Relaxed structures from a DFT study of the aqueous cleavage of the Si-N bond of Si(NH2)2(OH)-NHSiH3 (a cluster model of silicon nitride) by HF; 1 further explicit water

They can include metastable forms and fragments. Learned potentials proposed many of the starting structures.

The reactants' complex (1 F, 12 H, 3 N, 2 O and 2 Si atoms, singlet), relaxed in B3LYP-D4 in a continuum of water:
20
pbc="F F F"
N 1.166 -0.831 0.536
Si 0.043 0.271 -0.433
N 0.232 -0.372 -1.987
O -1.356 0.185 0.368
N 0.57 1.881 -0.35
Si -0.027 3.171 0.653
F -2.397 -2 0.694
O -0.186 -3.288 0.556
H 1.247 -0.536 1.517
H 2.119 -0.871 0.157
H -0.121 0.131 -2.799
H 0.226 -1.378 -2.147
H -1.83 -0.734 0.51
H 1.345 2.132 -0.965
H -0.103 2.747 2.073
H -1.382 3.623 0.243
H 0.917 4.306 0.522
H 0.787 -1.816 0.55
H -1.098 -2.866 0.593
H -0.152 -3.757 -0.291

The products' complex (1 F, 12 H, 3 N, 2 O and 2 Si atoms, singlet), relaxed in B3LYP-D4 in a continuum of water:
20
pbc="F F F"
N 1.069 -2.39 -0.015
Si -0.142 -1.195 -0.248
N -1.476 -2.45 0.533
O -1.135 -1.209 -1.612
N 0.456 2.489 1.028
Si 0.711 3.129 -0.574
F 0.976 -0.114 -0.968
O -0.595 -0.131 0.953
H 1.287 2.462 1.624
H 2.041 -2.214 -0.247
H -0.299 2.92 1.565
H -1.558 -3.325 0.007
H -0.799 -0.652 -2.328
H -0.16 0.76 0.931
H 2.016 2.635 -1.066
H -0.391 2.676 -1.457
H 0.73 4.619 -0.615
H 0.935 -3.285 0.445
H -2.408 -2.026 0.544
H -1.258 -2.7 1.502

An intermediate (1 F, 12 H, 3 N, 2 O and 2 Si atoms, singlet), relaxed in B3LYP-D4 in a continuum of water:
20
pbc="F F F"
N 1.24 -1.352 -0.041
Si 0.794 0.303 0.292
N 0.138 -0.283 2.084
O 1.838 1.303 1.151
N -0.8 0.867 -0.099
Si -1.291 1.581 -1.592
F 1.384 0.831 -1.236
O -1.099 -2.595 -1.051
H -0.283 -2.142 -0.705
H 1.473 -1.976 0.73
H 0.892 -0.67 2.661
H -0.256 0.498 2.618
H 2.415 1.836 0.585
H 1.91 -1.491 -0.795
H -1.097 0.691 -2.767
H -0.607 2.866 -1.893
H -2.748 1.864 -1.478
H -1.545 0.761 0.586
H -0.591 -1.002 2.03
H -1.766 -1.893 -1.083

An intermediate (1 F, 12 H, 3 N, 2 O and 2 Si atoms, singlet), relaxed in B3LYP-D4 in a continuum of water:
20
pbc="F F F"
N 1.211 -1.422 -1.566
Si 0.488 0.092 -0.503
N 1.672 1.133 -1.181
O 0.518 -0.693 0.878
N -0.427 1.696 0.341
Si -1.57 1.182 1.631
F -0.897 -0.073 -1.407
O -0.872 -2.871 1.176
H 1.245 -1.259 -2.577
H 0.63 -2.252 -1.419
H 2.468 0.795 -1.714
H 1.791 2.104 -0.91
H -0.893 2.27 -0.371
H 0.287 2.307 0.754
H -2.514 2.312 1.834
H -0.82 0.958 2.879
H -2.333 0.002 1.188
H 2.157 -1.679 -1.269
H -1.797 -2.588 1.184
H -0.343 -2.013 1.052
